revPBE gives Tl6SiGeF14 (Cmmm) (at 6 GPa) a hole eff. mass (directional harmonic avg.) of 1.050 m_0.

r2SCAN gives Pb2ZrHfO6 (R3m) (-0.8% uniaxial strain along [0001]) a hole eff. mass (directional harmonic avg.) of 0.826 m_0, a strain energy Es of 0.545 meV atom⁻¹ and a uniaxial tensile stress (negative in compression) of -1.305 GPa.

PBEsol gives AsP3Sn2Zn2 (C2) a hole eff. mass (directional harmonic avg.) of 0.137 m_0.

LDA predicts that Zr3Ge3N8 (C2) (-0.5% biaxial strain in the (100) plane) has a hole eff. mass (directional harmonic avg.) of 1.011 m_0.

PBEsol predicts that HfMgO6PbTi (F-43m) (remark: doubtful) has a hole eff. mass (directional harmonic avg.) of 1.630 m_0.

PBE predicts that Al2O3 (Pnnm) (at 4 GPa) (remark: doubtful) has a hole eff. mass (directional harmonic avg.) of 2.316 m_0.

PBE predicts that Ba6O10SiSn (I-42m) (remark: doubtful) has a hole eff. mass (directional harmonic avg.) of 1.148 m_0.

GFN1-xTB (tight binding) predicts that HfO8Ti3 (C2/m) (ε = +1.5% along [001], all other strain components zero) has a hole eff. mass (directional harmonic avg.) of 0.826 m_0, a strain energy Es of 1.265 meV atom⁻¹ and a uniaxial tensile stress (negative in compression) of 2.804 GPa.

PBEsol gives CdMg7S6Te2 (P3m1) a hole eff. mass (directional harmonic avg.) of 0.454 m_0.

PBE gives In2GaAlS6 (R3) a hole eff. mass (directional harmonic avg.) of 0.699 m_0.

PBE+D3(BJ) gives demicheleite-(Cl) (BiClS) (Pnma) (uniaxially strained by -3% along [010]) a hole eff. mass (directional harmonic avg.) of 0.699 m_0, a strain energy Es of 4.196 meV atom⁻¹ and a uniaxial tensile stress (negative in compression) of -1.721 GPa.

PBE gives PbS6Zn5 (P3m1) (cell parameters taken from HgZn5S6) a hole eff. mass (directional harmonic avg.) of 0.693 m_0.

PBEsol gives Al2GaN6Sc2Y (C2) (at 4 GPa) a hole eff. mass (directional harmonic avg.) of 0.471 m_0.

r²SCAN+rVV10 predicts that GeO3Sn (C2/m) has a hole eff. mass (directional harmonic avg.) of 0.404 m_0.

PBE gives SZn (P63mc) (+3.38% [1-100]/[0001] shear strain) a hole eff. mass (directional harmonic avg.) of 0.414 m_0, a strain energy Es of 2.076 meV atom⁻¹ and a shear stress of 0.972 GPa. Experiment gives unstrained SZn (phase not stated) a hole mass of 0.58 m_e.

LDA gives Cd2Zn3S3Se2 (R3m) (+1.6% biaxial strain in the (0001) plane, other dimensions held) a hole eff. mass (directional harmonic avg.) of 0.278 m_0, a strain energy Es of 4.992 meV atom⁻¹ and an average in-plane stress (σxx + σyy)/2 (tensile > 0) of 2.420 GPa.

r2SCAN gives F6NaRb2Y (Fm-3m) (cell parameters taken from Cs2NaYF6) (remark: doubtful) a hole eff. mass (directional harmonic avg.) of 4.846 m_0.

mBJ gives Pb2TiZrO6 (P4/mmm) a hole eff. mass (directional harmonic avg.) of 0.558 m_0.

GLLB-SC predicts that S3SeZn4 (P3m1) has a hole eff. mass (directional harmonic avg.) of 0.426 m_0.

PBEsol predicts that BaBi4Mg4Sr (P-3m1) (uniaxially strained by +1.2% along [1-100]) has a hole eff. mass (directional harmonic avg.) of 0.076 m_0.

r2SCAN predicts that Ag4KO4Sc (I-4m2) has a hole eff. mass (directional harmonic avg.) of 1.882 m_0.

r2SCAN predicts that RbAgCl2 (P-3m1) has a hole eff. mass (directional harmonic avg.) of 1.659 m_0.

GFN1-xTB (tight binding) predicts that W2Mo2S7Se (Pm) (-1.5% biaxial strain in the (001) plane, other dimensions held) has a hole eff. mass (directional harmonic avg.) of 0.834 m_0, a strain energy Es of 5.341 meV atom⁻¹ and an average in-plane stress (σxx + σyy)/2 (tensile > 0) of -3.381 GPa.

PW91 predicts that GeHfO4 (P-6m2) (remark: doubtful) has a hole eff. mass (directional harmonic avg.) of 2.734 m_0.

r2SCAN predicts that C8GeSi7 (P3m1) has a hole eff. mass (directional harmonic avg.) of 0.605 m_0.

GLLB-SC predicts that an atomically thin sheet of GeSSb2Te3 (remark: doubtful: the k-points may have missed a band edge, or a crossing of bands) has a hole eff. mass (directional harmonic avg.) of 0.270 m_0.

r2SCAN predicts that HfZrTi2O8 (C222) (-1.5% uniaxial strain along [010]) (remark: doubtful) has a hole eff. mass (directional harmonic avg.) of 2.399 m_0.

PBE predicts that YSc2InN4 (I-4m2) (+2% biaxial strain in the (001) plane, other dimensions held) (remark: doubtful) has a hole eff. mass (directional harmonic avg.) of 0.323 m_0.

LDA gives CdO2Sn (P4/nmm) a hole eff. mass (directional harmonic avg.) of 0.687 m_0.

RPBE+D3 predicts that CdMgS4Zn2 (Pm) has a hole eff. mass (directional harmonic avg.) of 0.550 m_0.

PBEsol gives CaI2O2Zr (P4mm) (at 0.5 GPa) (remark: doubtful) a hole eff. mass (directional harmonic avg.) of 0.678 m_0.

PBE predicts that Sn2GeSi3N8 (Pm) (-3% biaxial strain in the (010) plane) (remark: doubtful) has a hole eff. mass (directional harmonic avg.) of 2.260 m_0 and a strain energy Es of 24.21 meV atom⁻¹.